Simulation summary

PBEsol (partly with r2SCAN force constants) + T-matrix and Boltzmann transport run on 4H-SiC (P6₃mc), cobalt-on-silicon substitution, 4H polytype, hexagonal (h) Si site, charge +1, no free-carrier scattering, 1e20 defects/cm³, averaged over directions (remark: the same calculation in r2SCAN missed its lab check on dopants that give free carriers; the defect's scattering is probably a little low; from a small supercell, whose images affect the defect strongly) finished: lattice thermal conductivity at 300 K (free paths limited by boundaries to 20 nm) = 24.4 W/(m K), lattice thermal conductivity at 300 K (free paths limited by boundaries to 100 nm) = 52.7 W/(m K), lattice thermal conductivity at 300 K (free paths limited by boundaries to 1000 nm) = 105 W/(m K)
HSE06 (partly with r2SCAN force constants) + T-matrix and Boltzmann transport run on corundum-type Ga₂O₃, hafnium-on-gallium substitution, charge +1, no free-carrier scattering, 1e20 defects/cm³, averaged over directions (remark: the same calculation in r2SCAN missed its lab check on dopants that give free carriers) finished: lattice thermal conductivity at 300 K (with only the defect's mass change) = 12.9 W/(m K)
HSE06 (partly with r2SCAN force constants) + T-matrix and Boltzmann transport run on ZB InP, oxygen-on-phosphorus substitution, charge -1, no free-carrier scattering (remark: the same calculation in r2SCAN missed its lab check on dopants that give free carriers; the defect's scattering is probably a little low; from a small supercell, whose images affect the defect strongly) finished: lattice thermal conductivity at 300 K (1e17 defects/cm³) = 71.4 W/(m K), lattice thermal conductivity at 300 K (1e18 defects/cm³) = 68.9 W/(m K), lattice thermal conductivity at 300 K (1e19 defects/cm³) = 55.0 W/(m K), lattice thermal conductivity at 300 K (1e20 defects/cm³) = 30.5 W/(m K), lattice thermal conductivity at 300 K (1e21 defects/cm³) = 13.8 W/(m K)
r2SCAN + T-matrix and Boltzmann transport run on zincblende AlSb, hydrogen-on-antimony substitution, charge -2, H relaxed off the site, like an interstitial beside a vacancy, no free-carrier scattering (remark: this method missed its lab check on dopants that give free carriers; the defect's scattering is probably a little low; rough, as it's largely extrapolated to long waves; rough, as an atom is too loosely held to be harmonic) finished: lattice thermal conductivity at 300 K (1e21 defects/cm³) = 1.95 W/(m K)
r2SCAN + T-matrix and Boltzmann transport run on cubic diamond (C), cobalt substitutional, charge +1, no free-carrier scattering (remark: this method missed its lab check on dopants that give free carriers; rough, as it's largely extrapolated to long waves) finished: lattice thermal conductivity at 300 K (1e21 defects/cm³) = 190 W/(m K)
PBEsol (partly with r2SCAN force constants) + T-matrix and Boltzmann transport run on B3 AlP, tantalum-on-aluminum substitution, neutral, 2 unpaired electrons, 1e20 defects/cm³ (remark: the same calculation in r2SCAN missed its lab check; leaves out scattering by the defect's spin or reorientation) finished: lattice thermal conductivity at 300 K (free paths limited by boundaries to 20 nm) = 9.10 W/(m K), lattice thermal conductivity at 300 K (free paths limited by boundaries to 100 nm) = 16.4 W/(m K), lattice thermal conductivity at 300 K (free paths limited by boundaries to 1000 nm) = 23.3 W/(m K)
PBEsol (partly with r2SCAN force constants) + T-matrix and Boltzmann transport run on cubic BAs (F-43m), Ti on B's site, neutral, 1 unpaired electron, Ti relaxed off the site, like an interstitial beside a vacancy, 1e20 defects/cm³ (remark: the same calculation in r2SCAN missed its lab check; leaves out scattering by the defect's spin or reorientation; rough, as its electronic state depends on the k-points; sensitive to a small gap between the defect's levels) finished: lattice thermal conductivity at 300 K (free paths limited by boundaries to 20 nm) = 13.1 W/(m K), lattice thermal conductivity at 300 K (free paths limited by boundaries to 100 nm) = 23.8 W/(m K), lattice thermal conductivity at 300 K (free paths limited by boundaries to 1000 nm) = 34.4 W/(m K)
PBEsol (partly with r2SCAN force constants) + T-matrix and Boltzmann transport run on zincblende Ge₀.₅Si₀.₅ (F4̄3m), chromium-on-germanium substitution, ordered model, neutral, 2 unpaired electrons, 1e20 defects/cm³ (remark: the same calculation in r2SCAN missed its lab check; leaves out scattering by the defect's spin or reorientation; from a small supercell, whose images affect the defect strongly; the real, disordered material conducts heat much less well) finished: lattice thermal conductivity at 300 K (free paths limited by boundaries to 20 nm) = 7.25 W/(m K), lattice thermal conductivity at 300 K (free paths limited by boundaries to 100 nm) = 14.7 W/(m K), lattice thermal conductivity at 300 K (free paths limited by boundaries to 1000 nm) = 26.7 W/(m K)
PBEsol (partly with r2SCAN force constants) + T-matrix and Boltzmann transport run on wurtzite ZnO, bismuth-on-zinc substitution, charge +1, no free-carrier scattering, 1e20 defects/cm³, averaged over directions (remark: the same calculation in r2SCAN missed its lab check on dopants that give free carriers) finished: lattice thermal conductivity at 300 K (with only the defect's mass change) = 28.7 W/(m K)
HSE06 (partly with r2SCAN force constants) + T-matrix and Boltzmann transport run on cubic BP, antimony-on-boron substitution, neutral (remark: the same calculation in r2SCAN missed its lab check; rough, as its electronic state depends on the k-points) finished: lattice thermal conductivity at 300 K (1e17 defects/cm³) = 530 W/(m K), lattice thermal conductivity at 300 K (1e18 defects/cm³) = 500 W/(m K), lattice thermal conductivity at 300 K (1e19 defects/cm³) = 366 W/(m K), lattice thermal conductivity at 300 K (1e20 defects/cm³) = 134 W/(m K)
r2SCAN + T-matrix and Boltzmann transport run on zincblende GaAs, interstitial tungsten, neutral (remark: this method missed its lab check) finished: lattice thermal conductivity at 300 K (1e17 defects/cm³) = 42.4 W/(m K), lattice thermal conductivity at 300 K (1e18 defects/cm³) = 41.3 W/(m K), lattice thermal conductivity at 300 K (1e19 defects/cm³) = 34.1 W/(m K), lattice thermal conductivity at 300 K (1e20 defects/cm³) = 17.6 W/(m K), lattice thermal conductivity at 300 K (1e21 defects/cm³) = 6.47 W/(m K)
r2SCAN + T-matrix and Boltzmann transport run on wurtzite AlN (P63mc), interstitial Ni, neutral, 1e20 defects/cm³, averaged over directions (remark: this method missed its lab check) finished: lattice thermal conductivity at 300 K (with only the defect's force-constant change, as if it had no mass) = 217 W/(m K)
PBEsol (partly with r2SCAN force constants) + T-matrix and Boltzmann transport run on c-Si, silver substitutional, charge +1, no free-carrier scattering (remark: the same calculation in r2SCAN missed its lab check on dopants that give free carriers; may not be converged in the phonon mesh; rough, as its electronic state depends on the k-points; the force constants are rough; sensitive to a small gap between the defect's levels) finished: lattice thermal conductivity at 300 K (1e17 defects/cm³) = 129 W/(m K), lattice thermal conductivity at 300 K (1e18 defects/cm³) = 117 W/(m K), lattice thermal conductivity at 300 K (1e19 defects/cm³) = 82.4 W/(m K), lattice thermal conductivity at 300 K (1e20 defects/cm³) = 35.7 W/(m K)
PBEsol (partly with r2SCAN force constants) + T-matrix and Boltzmann transport run on rhombohedral ZnInGaO₄ (R3m), tungsten-on-zinc substitution, ordered model, charge +4, no free-carrier scattering, 1e20 defects/cm³, averaged over directions (remark: the same calculation in r2SCAN missed its lab check on dopants that give free carriers; the defect's scattering is probably a little low; the real, disordered material conducts heat much less well) finished: lattice thermal conductivity at 300 K (with only the defect's force-constant change) = 15.7 W/(m K)
HSE06 (partly with r2SCAN force constants) + Boltzmann transport (3- and 4-phonon and isotope scattering) run on beta-Si₃N₄ (P6₃/m), averaged over directions (remark: the same calculation in r2SCAN missed its lab check; this method makes the pure crystal's conductivity far too high) finished: lattice thermal conductivity at 300 K (free paths limited by boundaries to 20 nm) = 25.2 W/(m K), lattice thermal conductivity at 300 K (free paths limited by boundaries to 100 nm) = 67.0 W/(m K), lattice thermal conductivity at 300 K (free paths limited by boundaries to 1000 nm) = 144 W/(m K)
r2SCAN + T-matrix and Boltzmann transport run on monoclinic HfO₂, scandium-on-hafnium substitution, charge -1, no free-carrier scattering, 1e20 defects/cm³, axes a < b < c (remark: this method missed its lab check on dopants that give free carriers; the defect's scattering is probably a little low; the host's anharmonic force constants fit less well than usual) finished: lattice thermal conductivity at 300 K (along a) = 12.4 W/(m K), lattice thermal conductivity at 300 K (along b) = 13.7 W/(m K), lattice thermal conductivity at 300 K (perpendicular to a and b) = 10.5 W/(m K)